| Formula | Case | Method | Remark | Areal density of Sc(film)–Mo(electrode) contacts [per nm²] | Shortest Sc(film)–Mo(electrode) distance [Å] | Mean interfacial bond length between film Sc and electrode Mo [Å] |
|---|---|---|---|---|---|---|
| parallel-plate capacitor of wurtzite-type Al0.67Sc0.33N(0001) with both Mo(110) plates grounded | 8 cation planes thick, ordered alloy with zigzag chains of the rarer cation, bcc Mo strained to fit the film, abrupt single-domain model, with 2/3 N added for each outermost cation at its top interface, polarized away from the top interface, at the interface that the polarization points away from | r2SCAN+rVV10 | not checked against measurements; an electrode reconstructed | 14.5 | 2.95 | 3.42 |
| parallel-plate capacitor of wurtzite-type Al0.75Sc0.25N(0001) with both Mo(110) plates grounded | 8 cation planes thick, ordered alloy with zigzag chains of the rarer cation, bcc Mo strained to fit the film, abrupt single-domain model, at the interface that the polarization points away from | r2SCAN+rVV10 | not checked against measurements; the electrode is strained by up to 6.3% | 12.5 | 2.86 | 3.33 |
| a shorted capacitor of wurtzite Ga0.67Sc0.33N (0001) between N-ended MoN(0001) electrodes | 8 cation planes thick, ordered alloy with zigzag chains of the rarer cation, NiAs-type MoN strained to fit the film, abrupt single-domain model, at the interface that the polarization points away from | r2SCAN+rVV10 | not checked against measurements; an electrode reconstructed | 10.6 | 3.62 | 3.72 |